Computed values

orthorhombic Sr₂CdSb₂ (space group Cmc2₁) / HSE / lattice constant a: 4.769 Å / lattice constant b: 17.94 Å / lattice constant c: 7.967 Å / density: 5.176 g/cm³ / mean distance to the nearest neighbour: 3.068 Å / shortest distance from Sb to its first shell of neighbours: 2.871 Å
monoclinic Ag₂Cu₃Al₂ (space group C2/m), -3% uniaxial strain parallel to [001] / r²SCAN / lattice constant a: 9.320 Å / lattice constant b: 3.033 Å / lattice constant c: 6.922 Å / density: 7.843 g/cm³ / mean distance to the nearest neighbour: 2.547 Å / shortest distance from Al to its first shell of neighbours: 2.540 Å
monoclinic MoTeS₄ (space group P2/m) / r2SCAN+rVV10 / lattice constant a: 6.150 Å / lattice constant b: 3.656 Å / lattice constant c: 6.420 Å / density: 4.298 g/cm³ / mean distance to the nearest neighbour: 2.487 Å / β of the conventional cell: 109.7 °
zinc-blende cadmium monosulfide / r²SCAN / lattice constant a: 5.883 Å / density: 4.712 g/cm³ / mean distance to the nearest neighbour: 2.548 Å / mean distance from Cd to its 4 nearest neighbours: 2.548 Å; vs experiment: a = 5.832 Å (cubic, 300 K), density 4.82 g/cm³ (cubic)